Calculated properties

homonuclear pair of neutral molybdenum atoms in isolation, lowest electronic state found, relative to the separated-atom limit; scalar-relativistic ωB97M-V (remark: not checked against measurements); interaction energy at a separation of 0.3 Å 10529.1 eV; interaction energy at a separation of 0.35 Å 7159.4 eV; interaction energy at a separation of 0.4 Å 5082.2 eV; interaction energy at a separation of 0.45 Å 3561.7 eV; interaction energy at a separation of 0.5 Å 2562.9 eV; interaction energy at a separation of 0.6 Å 1441.4 eV
neutral Ca atom interacting with a neutral Re atom in vacuum, lowest electronic state found, relative to the separated-atom limit; scalar-relativistic MP2 (remark: not checked against measurements); interaction energy at a separation of 0.7 Å 636.6 eV; interaction energy at a separation of 0.8 Å 376.8 eV; interaction energy at a separation of 0.9 Å 227.9 eV
neutral Ge atom interacting with a neutral Rh atom in vacuum, lowest electronic state found, relative to the separated-atom limit; scalar-relativistic ωB97M-V (remark: not checked against measurements); interaction energy at a separation of 0.3 Å 8996.9 eV; interaction energy at a separation of 0.35 Å 6010.2 eV; interaction energy at a separation of 0.4 Å 4183.2 eV; interaction energy at a separation of 0.45 Å 3026.2 eV; interaction energy at a separation of 0.5 Å 2171.8 eV; interaction energy at a separation of 0.6 Å 1143.2 eV
neutral Al atom interacting with a neutral Ni atom in vacuum, lowest electronic state found, relative to the separated-atom limit; scalar-relativistic MP2 (remark: not checked against measurements); interaction energy at a separation of 0.5 Å 719.6 eV; interaction energy at a separation of 0.6 Å 413.6 eV; interaction energy at a separation of 0.7 Å 249.1 eV; interaction energy at a separation of 0.8 Å 147.4 eV; interaction energy at a separation of 1 Å 50.36 eV; interaction energy at a separation of 1.1 Å 29.54 eV
an isolated pair of neutral Si and Sn atoms, lowest electronic state found, relative to the separate atoms; scalar-relativistic LDA (remark: not checked against measurements); interaction energy at a separation of 2.2 Å -3.197 eV
an isolated pair of neutral Sr and In atoms, lowest electronic state found, relative to the separate atoms; scalar-relativistic ωB97M-V (remark: not checked against measurements); interaction energy at a separation of 1.3 Å 69.25 eV; interaction energy at a separation of 1.4 Å 48.46 eV; interaction energy at a separation of 1.5 Å 34.25 eV; interaction energy at a separation of 1.6 Å 24.45 eV; interaction energy at a separation of 1.8 Å 12.77 eV; interaction energy at a separation of 2 Å 6.759 eV
neutral Ar atom interacting with a neutral Se atom in vacuum, lowest electronic state found, relative to the separated-atom limit; scalar-relativistic PBE0 (remark: not checked against measurements); interaction energy at a separation of 0.5 Å 1183.4 eV; interaction energy at a separation of 0.6 Å 655.2 eV; interaction energy at a separation of 0.7 Å 398.0 eV; interaction energy at a separation of 0.8 Å 258.7 eV; interaction energy at a separation of 0.9 Å 172.3 eV; interaction energy at a separation of 1 Å 114.9 eV
neutral Cu atom interacting with a neutral Cd atom in vacuum, lowest electronic state found, relative to the separated-atom limit; scalar-relativistic r²SCAN (remark: not checked against measurements); interaction energy at a separation of 2.2 Å -0.506 eV; interaction energy at a separation of 2.4 Å -0.787 eV
neutral Ne atom interacting with a neutral Ca atom in vacuum, lowest electronic state found, relative to the separated-atom limit; scalar-relativistic MP2 (remark: not checked against measurements); interaction energy at a separation of 0.4 Å 945.6 eV; interaction energy at a separation of 0.45 Å 706.9 eV; interaction energy at a separation of 0.5 Å 521.5 eV; interaction energy at a separation of 0.6 Å 289.4 eV; interaction energy at a separation of 0.7 Å 170.8 eV; interaction energy at a separation of 0.8 Å 107.6 eV
neutral Li atom interacting with a neutral Be atom in vacuum, lowest electronic state found, relative to the separated-atom limit; scalar-relativistic r²SCAN (remark: not checked against measurements); interaction energy at a separation of 1.2 Å 5.407 eV; interaction energy at a separation of 1.3 Å 4.163 eV; interaction energy at a separation of 1.4 Å 3.059 eV; interaction energy at a separation of 1.5 Å 2.174 eV; interaction energy at a separation of 1.6 Å 1.482 eV; interaction energy at a separation of 1.8 Å 0.576 eV
neutral B atom interacting with a neutral Ne atom in vacuum, lowest electronic state found, relative to the separated-atom limit; scalar-relativistic r²SCAN (remark: not checked against measurements); interaction energy at a separation of 0.05 Å 10370.5 eV; interaction energy at a separation of 0.07 Å 6648.7 eV; interaction energy at a separation of 0.1 Å 3992.2 eV; interaction energy at a separation of 0.125 Å 2815.0 eV; interaction energy at a separation of 0.15 Å 2069.7 eV; interaction energy at a separation of 0.2 Å 1223.0 eV
neutral Mg atom interacting with a neutral Sc atom in vacuum, lowest electronic state found, relative to the separated-atom limit; scalar-relativistic LDA (remark: not checked against measurements); interaction energy at a separation of 0.45 Å 807.6 eV; interaction energy at a separation of 0.5 Å 591.5 eV; interaction energy at a separation of 0.6 Å 339.9 eV; interaction energy at a separation of 0.7 Å 213.1 eV; interaction energy at a separation of 0.8 Å 143.6 eV; interaction energy at a separation of 0.9 Å 100.1 eV
neutral Rb atom interacting with a neutral Tl atom in vacuum, lowest electronic state found, relative to the separated-atom limit; scalar-relativistic CCSD(T) (remark: not checked against measurements); interaction energy at a separation of 0.45 Å 4964.6 eV; interaction energy at a separation of 0.5 Å 3534.5 eV; interaction energy at a separation of 0.6 Å 1922.9 eV; interaction energy at a separation of 0.7 Å 1131.4 eV; interaction energy at a separation of 0.8 Å 689.7 eV; interaction energy at a separation of 0.9 Å 427.1 eV
an isolated pair of neutral H and O atoms, lowest electronic state found, relative to the separate atoms; scalar-relativistic r²SCAN (remark: not checked against measurements); interaction energy at a separation of 0.25 Å 146.9 eV; interaction energy at a separation of 0.3 Å 96.02 eV; interaction energy at a separation of 0.35 Å 63.16 eV; interaction energy at a separation of 0.4 Å 41.33 eV; interaction energy at a separation of 0.45 Å 26.55 eV; interaction energy at a separation of 0.5 Å 16.42 eV
neutral H atom interacting with a neutral Cd atom in vacuum, lowest electronic state found, relative to the separated-atom limit; scalar-relativistic r²SCAN (remark: not checked against measurements); interaction energy at a separation of 1.2 Å 2.187 eV; interaction energy at a separation of 1.3 Å 0.775 eV; interaction energy at a separation of 1.4 Å -0.100 eV; interaction energy at a separation of 1.5 Å -0.614 eV
an isolated pair of neutral Ar and Sr atoms, lowest electronic state found, relative to the separate atoms; scalar-relativistic PBE0 (remark: not checked against measurements); interaction energy at a separation of 0.25 Å 7536.6 eV; interaction energy at a separation of 0.3 Å 4931.6 eV; interaction energy at a separation of 0.35 Å 3425.2 eV; interaction energy at a separation of 0.4 Å 2469.3 eV; interaction energy at a separation of 0.45 Å 1762.5 eV; interaction energy at a separation of 0.5 Å 1283.7 eV
neutral Rh atom interacting with a neutral Pd atom in vacuum, lowest electronic state found, relative to the separated-atom limit; scalar-relativistic Hartree-Fock (remark: not checked against measurements); interaction energy at a separation of 0.35 Å 8257.9 eV; interaction energy at a separation of 0.4 Å 5653.3 eV; interaction energy at a separation of 0.45 Å 4029.4 eV; interaction energy at a separation of 0.5 Å 2971.4 eV; interaction energy at a separation of 0.6 Å 1697.9 eV; interaction energy at a separation of 0.7 Å 980.2 eV
neutral Be atom interacting with a neutral Pt atom in vacuum, lowest electronic state found, relative to the separated-atom limit; scalar-relativistic Hartree-Fock (remark: not checked against measurements; lacks spin-orbit coupling, which matters here); interaction energy at a separation of 0.7 Å 167.7 eV; interaction energy at a separation of 0.8 Å 101.9 eV; interaction energy at a separation of 0.9 Å 62.34 eV; interaction energy at a separation of 1 Å 38.09 eV; interaction energy at a separation of 1.1 Å 22.89 eV; interaction energy at a separation of 1.2 Å 13.46 eV
neutral C atom interacting with a neutral Ta atom in vacuum, lowest electronic state found, relative to the separated-atom limit; scalar-relativistic ωB97M-V (remark: not checked against measurements); interaction energy at a separation of 0.5 Å 666.4 eV; interaction energy at a separation of 0.6 Å 370.5 eV; interaction energy at a separation of 0.7 Å 211.4 eV
neutral Mo atom interacting with a neutral Pb atom in vacuum, lowest electronic state found, relative to the separated-atom limit; scalar-relativistic LDA (remark: not checked against measurements; lacks spin-orbit coupling, which matters here); interaction energy at a separation of 1.1 Å 186.8 eV; interaction energy at a separation of 1.2 Å 123.3 eV; interaction energy at a separation of 1.3 Å 82.12 eV; interaction energy at a separation of 1.4 Å 54.90 eV; interaction energy at a separation of 1.5 Å 36.24 eV; interaction energy at a separation of 1.6 Å 23.66 eV
neutral He atom interacting with a neutral As atom in vacuum, lowest electronic state found, relative to the separated-atom limit; scalar-relativistic LDA (remark: not checked against measurements); interaction energy at a separation of 0.3 Å 553.0 eV; interaction energy at a separation of 0.35 Å 383.4 eV; interaction energy at a separation of 0.4 Å 277.7 eV; interaction energy at a separation of 0.45 Å 207.5 eV; interaction energy at a separation of 0.5 Å 157.9 eV; interaction energy at a separation of 0.6 Å 93.16 eV
neutral Ni atom interacting with a neutral Te atom in vacuum, lowest electronic state found, relative to the separated-atom limit; scalar-relativistic r²SCAN (remark: not checked against measurements); interaction energy at a separation of 2.2 Å -3.020 eV
neutral Ge atom interacting with a neutral Cs atom in vacuum, lowest electronic state found, relative to the separated-atom limit; scalar-relativistic r²SCAN (remark: not checked against measurements); interaction energy at a separation of 1.3 Å 63.93 eV; interaction energy at a separation of 1.4 Å 44.22 eV; interaction energy at a separation of 1.5 Å 30.53 eV; interaction energy at a separation of 1.6 Å 21.00 eV; interaction energy at a separation of 1.8 Å 9.742 eV; interaction energy at a separation of 2 Å 4.265 eV
neutral P atom interacting with a neutral Sc atom in vacuum, lowest electronic state found, relative to the separated-atom limit; scalar-relativistic Hartree-Fock (remark: not checked against measurements); interaction energy at a separation of 0.15 Å 10967.0 eV; interaction energy at a separation of 0.2 Å 6286.6 eV; interaction energy at a separation of 0.25 Å 3997.2 eV; interaction energy at a separation of 0.3 Å 2753.3 eV; interaction energy at a separation of 0.35 Å 1893.0 eV; interaction energy at a separation of 0.4 Å 1333.0 eV
neutral Ir atom interacting with a neutral Hg atom in vacuum, lowest electronic state found, relative to the separated-atom limit; scalar-relativistic Hartree-Fock (remark: not checked against measurements); interaction energy at a separation of 1 Å 352.2 eV; interaction energy at a separation of 1.1 Å 224.9 eV
neutral He atom interacting with a neutral Ca atom in vacuum, lowest electronic state found, relative to the separated-atom limit; scalar-relativistic CCSD(T) (remark: not checked against measurements); interaction energy at a separation of 3.25 Å 0.102 eV; interaction energy at a separation of 3.5 Å 0.062 eV; interaction energy at a separation of 3.75 Å 0.037 eV
homonuclear pair of neutral nickel atoms in isolation, lowest electronic state found, relative to the separated-atom limit; scalar-relativistic CCSD(T) (remark: not checked against measurements; less sure, as one determinant describes the pair poorly); interaction energy at a separation of 1.6 Å 1.792 eV
neutral Ru atom interacting with a neutral Cd atom in vacuum, lowest electronic state found, relative to the separated-atom limit; scalar-relativistic CCSD(T) (remark: not checked against measurements); interaction energy at a separation of 0.9 Å 353.2 eV; interaction energy at a separation of 1 Å 223.4 eV; interaction energy at a separation of 1.1 Å 145.7 eV; interaction energy at a separation of 1.2 Å 96.28 eV; interaction energy at a separation of 1.3 Å 63.22 eV; interaction energy at a separation of 1.4 Å 41.76 eV
an isolated pair of neutral Cl and Ni atoms, lowest electronic state found, relative to the separate atoms; scalar-relativistic MP2 (remark: not checked against measurements); interaction energy at a separation of 1.1 Å 33.77 eV; interaction energy at a separation of 1.2 Å 19.98 eV; interaction energy at a separation of 1.3 Å 10.99 eV; interaction energy at a separation of 1.4 Å 5.255 eV; interaction energy at a separation of 1.5 Å 1.391 eV; interaction energy at a separation of 1.6 Å -1.085 eV
homonuclear pair of neutral rubidium atoms in isolation, lowest electronic state found, relative to the separated-atom limit; scalar-relativistic r²SCAN (remark: not checked against measurements); interaction energy at a separation of 0.3 Å 8709.7 eV; interaction energy at a separation of 0.35 Å 5874.6 eV; interaction energy at a separation of 0.4 Å 4072.0 eV; interaction energy at a separation of 0.45 Å 2945.8 eV; interaction energy at a separation of 0.5 Å 2197.2 eV; interaction energy at a separation of 0.6 Å 1183.0 eV
an isolated pair of neutral Lu and Au atoms, lowest electronic state found, relative to the separate atoms; scalar-relativistic PBE0 (remark: not checked against measurements); interaction energy at a separation of 1.6 Å 17.31 eV; interaction energy at a separation of 1.8 Å 5.291 eV; interaction energy at a separation of 2 Å 0.007 eV; interaction energy at a separation of 2.2 Å -2.293 eV
neutral Ar atom interacting with a neutral In atom in vacuum, lowest electronic state found, relative to the separated-atom limit; scalar-relativistic r²SCAN (remark: not checked against measurements); interaction energy at a separation of 0.25 Å 9232.9 eV; interaction energy at a separation of 0.3 Å 6170.0 eV; interaction energy at a separation of 0.35 Å 4196.2 eV; interaction energy at a separation of 0.4 Å 2941.7 eV; interaction energy at a separation of 0.45 Å 2132.8 eV; interaction energy at a separation of 0.5 Å 1589.3 eV